| Crystal | System | Functional | Remark | Shortest pseudocubic lattice parameter [Å] | bpc (apc ≤ bpc ≤ cpc) [Å] | Long-axis lattice parameter of the pseudocubic cell [Å] |
|---|---|---|---|---|---|---|
| yttrium-doped monoclinic HfO2, S.G. P21/c, 6.25% cation-site doping, O-site vacancies 1.56% compensating and 1.56% uncompensated | cell and ions relaxed to zero stress, single Hf30Y2O62 SQS cell | LDA | not checked against measurements | 5.064 | 5.154 | 5.224 |
| antipolar orthorhombic Pbca Hf0.5Zr0.5O2 with an ytterbium cation fraction of 18.8% and a compensating oxygen-vacancy concentration of 4.69% of O sites | cell and ions relaxed to zero stress, single Hf13Zr13Yb6O61 SQS cell | PBEsol | not checked against measurements; a more distorted form of the stress-free antipolar phase is lower | 5.084 | 5.123 | 5.203 |
| Ga-substituted m-phase Hf0.5Zr0.5O2 (P21/c) with a Ga cation fraction of 6.25% and a compensating O-vacancy fraction of 1.56% | film constrained in plane to the (001) net of the polar phase, biaxially strained by -2%, own lowest-energy orientation, alloy modeled by one Hf15Zr15Ga2O63 SQS | r2SCAN | not checked against measurements | 4.937 | 5.158 | 5.372 |
| non-polar orthorhombic (Pbcn) HfO2 with Ni on 6.25% of the cation sites and compensating vacancies on 3.12% of the O sites | stress-free, one quasi-random Hf30Ni2O62 cell | r2SCAN | not checked against measurements | 4.923 | 5.209 | 5.686 |
| antipolar orthorhombic (Pbca) HfO2 with Ce on 6.25% of the cation sites | clamped to the polar phase's (001) plane at -2% biaxial strain, in its own lowest orientation, one quasi-random Hf30Ce2O64 cell | PBEsol | not checked against measurements | 4.944 | 5.142 | 5.244 |
| orthorhombic antipolar polymorph of HfO2 with Pbca symmetry | on a (011) polar-phase template at +1% epitaxial strain, each phase in its own minimum-energy orientation | r2SCAN | not checked against measurements | 5.006 | 5.071 | 5.299 |
| oxygen-deficient m-Hf0.5Zr0.5O2, S.G. P21/c, 3.12% of the oxygen sublattice vacant without charge compensation | film constrained in plane to the (111) net of the polar phase, biaxially strained by 0%, own lowest-energy orientation, alloy modeled by one Hf16Zr16O62 SQS | PBEsol | not checked against measurements; the monoclinic phase is strongly distorted | 5.073 | 5.174 | 5.369 |
| non-polar orthorhombic HfO2 (space group Pbcn) doped with 3.12 cat.% Ba and charge-balanced by oxygen vacancies on 1.56% of oxygen sites | cell and ions relaxed to zero stress, single Hf31BaO63 SQS cell | r2SCAN | not checked against measurements | 4.923 | 5.241 | 5.738 |
| ZrO2 in the tetragonal P42/nmc structure with Al replacing 6.25% of the cations, charge-balanced by vacancies on 1.56% of the O sites | film constrained in plane to the (001) net of the polar phase, biaxially strained by 0%, own lowest-energy orientation, alloy modeled by one Zr30Al2O63 SQS | PBEsol | not checked against measurements | 5.033 | 5.056 | 5.241 |
| polar orthorhombic (Pca21) HfO2 with Ti on 6.25% of the cation sites | clamped to the polar phase's (001) plane at +3% biaxial strain, in its own lowest orientation, one quasi-random Hf30Ti2O64 cell | PBEsol | not checked against measurements | 4.924 | 5.148 | 5.375 |
| polar orthorhombic (Pca21) Hf0.5Zr0.5O2 with Ce on 6.25% of the cation sites | clamped to the polar phase's (111) plane at +1% biaxial strain, in its own lowest orientation, one quasi-random Hf15Zr15Ce2O64 cell | LDA | not checked against measurements | 5.050 | 5.062 | 5.233 |
| polar orthorhombic (Pca21) Hf0.5Zr0.5O2 with Gd on 6.25% of the cation sites and compensating vacancies on 1.56% of the O sites | clamped to the polar phase's (111) plane at 0% biaxial strain, in its own lowest orientation, one quasi-random Hf15Zr15Gd2O63 cell | r2SCAN | not checked against measurements | 5.074 | 5.116 | 5.278 |
| ZrO2 in the tetragonal P42/nmc structure with Gd replacing 18.8% of the cations, charge-balanced by vacancies on 4.69% of the O sites | cell and ions relaxed to zero stress, single Zr26Gd6O61 SQS cell | PBEsol | not checked against measurements; nearer to cubic than to tetragonal | 5.138 | 5.146 | 5.146 |
| tetragonal (P42/nmc) Hf0.5Zr0.5O2 co-doped with Y on 6.25% and Sc on 6.25% of the cation sites, with compensating vacancies on 3.12% of the O sites | cell and ions relaxed to zero stress, single Hf14Zr14Y2Sc2O62 SQS cell | PBEsol | not checked against measurements | 5.078 | 5.078 | 5.131 |
| Hf0.5Zr0.5O2 in the tetragonal P42/nmc structure with Tm replacing 18.8% of the cations, charge-balanced by vacancies on 4.69% of the O sites | cell and ions relaxed to zero stress, single Hf13Zr13Tm6O61 SQS cell | HSE06 | not checked against measurements; the tetragonal cell is distorted, and is tetragonal only on average; nearer to cubic than to tetragonal | 5.123 | 5.125 | 5.127 |
| P21/c-phase ZrO2 with 3.12% of the cation sites taken by Sc and 1.56% of the anion sites taken by F | cell and ions relaxed to zero stress, single Zr31ScO63F SQS cell | PBEsol | not checked against measurements | 5.130 | 5.205 | 5.298 |
| Ti-doped antipolar orthorhombic Pbca Hf0.5Zr0.5O2 with 3.12% of the cation sites occupied by Ti | cell and ions relaxed to zero stress, single Zr16Hf15TiO64 SQS cell | PBEsol | not checked against measurements | 4.997 | 5.051 | 5.225 |
| tetragonal (P42/nmc) ZrO2 with N on 3.12% of the anion sites and compensating vacancies on 1.56% of the O sites | clamped to the polar phase's (001) plane at 0% biaxial strain, in its own lowest orientation, Zr32O61N2 cell | r2SCAN | not checked against measurements | 5.075 | 5.094 | 5.281 |
| Ti-substituted ZrO2 with the tetragonal P42/nmc structure and an Ti cation fraction of 12.5% | film constrained in plane to the (001) net of the polar phase, biaxially strained by +2%, own lowest-energy orientation, alloy modeled by one Zr28Ti4O64 SQS | LDA | not checked against measurements; the tetragonal cell is distorted, and is tetragonal only on average | 4.975 | 5.071 | 5.289 |
| oxygen-deficient m-Hf0.25Zr0.75O2, S.G. P21/c, 4.69% of the oxygen sublattice vacant without charge compensation | cell and ions relaxed to zero stress, single Zr24Hf8O61 SQS cell | LDA | not checked against measurements | 5.065 | 5.177 | 5.202 |
| tetragonal (P42/nmc) Hf0.5Zr0.5O2 co-doped with Y on 12.5% and Ti on 6.25% of the cation sites, with compensating vacancies on 3.12% of the O sites | cell and ions relaxed to zero stress, single Hf13Zr13Y4Ti2O62 SQS cell | HSE06 | not checked against measurements; the tetragonal cell is distorted, and is tetragonal only on average | 5.099 | 5.115 | 5.190 |
| Ce-doped orthorhombic Pbcn Hf0.5Zr0.5O2 with 3.12% of cation sites doped | cell and ions relaxed to zero stress, single Zr16Hf15CeO64 SQS cell | r2SCAN | - | 4.968 | 5.235 | 5.730 |
| tetragonal (P42/nmc) HfO2 with Yb on 18.8% of the cation sites and compensating vacancies on 4.69% of the O sites | stress-free, one quasi-random Hf26Yb6O61 cell | LDA | not checked against measurements; the tetragonal cell is distorted, and is tetragonal only on average; nearer to cubic than to tetragonal | 5.052 | 5.054 | 5.055 |
| antipolar orthorhombic Pbca Hf0.5Zr0.5O2 with an iron cation fraction of 6.25% and a compensating oxygen-vacancy concentration of 1.56% of O sites | cell and ions relaxed to zero stress, single Hf15Zr15Fe2O63 SQS cell | PBEsol | not checked against measurements | 5.001 | 5.062 | 5.215 |